Calculated properties

Calculations on BaBi$_{2}$O$_{4}$ (C2/m) with r2SCAN meta-GGA yield a hole effective mass in the heaviest direction of 5.92 m_0, a VB1–VB2 splitting at the VBM of 0.15 eV, a smallest vertical gap to the next band up among states near the conduction band edge of 0.37 eV, a smallest energy separation to the next band among states near the valence band maximum of 0.03 eV, a larger of the average electron and hole effective masses of 2.16 m_0 and an average effective mass m* of the heavier charge carrier relative to that of the lighter one of 1.43.
Calculations on KCaI$_{3}$ (potassium calcium triiodide) (Pnma) with r2SCAN+rVV10 yield a hole effective mass in the heaviest direction of 8.94 m_0, a VB1–VB2 splitting at the VBM of 0.07 eV, a smallest vertical gap to the next band up among states near the conduction band edge of 0.00 eV, a smallest energy separation to the next band among states near the valence band maximum of 0.00 eV, an energy separation between the CBM and the opposite-spin conduction band edge of 0.00 eV and a depth of the highest opposite-spin valence state below the valence band maximum of 0.00 eV.
With r2SCAN+rVV10, we obtain for MnO$_{4}$Sb (Cmmm) a hole effective mass in the heaviest direction of 7.85 m_0, a VB1–VB2 splitting at the VBM of 1.18 eV, a smallest vertical gap to the next band up among states near the conduction band edge of 0.83 eV and a smallest energy separation to the next band among states near the valence band maximum of 0.96 eV.
Calculations on MoSeTe (P$\bar{3}$m1) with r2SCAN+D4 (remark: or more) yield a hole effective mass in the heaviest direction of 50 m_0.
Calculations on BaCd$_{3}$Te$_{4}$ (P3$_{1}$21) with r2SCAN+rVV10 yield a hole effective mass in the heaviest direction of 3.03 m_0, a VB1–VB2 splitting at the VBM of 0.00 eV, a smallest vertical gap to the next band up among states near the conduction band edge of 0.10 eV, a smallest energy separation to the next band among states near the valence band maximum of 0.00 eV, an energy separation between the CBM and the opposite-spin conduction band edge of 0.00 eV and a depth of the highest opposite-spin valence state below the valence band maximum of 0.00 eV.
Calculations on TlSbS2 (P21/m) with DFT (PBE) yield a hole effective mass in the heaviest direction of 0.87 m_0, a DOS effective mass m$_{d}$* for holes of 1.37 m_0, a VB1–VB2 splitting at the VBM of 0.45 eV, a smallest energy separation to the next band among states near the valence band maximum of 0.18 eV and a max(m$_{e}$*, m$_{h}$*) over all directions of 0.87 m_0.
With r2SCAN meta-GGA, we obtain for CaLu$_{2}$S$_{4}$ (C2/m) a hole effective mass in the heaviest direction of 2.29 m_0, a VB1–VB2 splitting at the VBM of 0.00 eV, a smallest vertical gap to the next band up among states near the conduction band edge of 0.69 eV and a smallest energy separation to the next band among states near the valence band maximum of 0.00 eV.
Calculations on La3Zn2Sb3O14 (R-3m) with r2SCAN meta-GGA yield a hole effective mass in the heaviest direction of 2.24 m_0, a VB1–VB2 splitting at the VBM of 0.00 eV, a smallest vertical gap to the next band up among states near the conduction band edge of 1.10 eV, a smallest energy separation to the next band among states near the valence band maximum of 0.00 eV, an energy separation between the CBM and the opposite-spin conduction band edge of 0.00 eV and a depth of the highest opposite-spin valence state below the valence band maximum of 0.00 eV.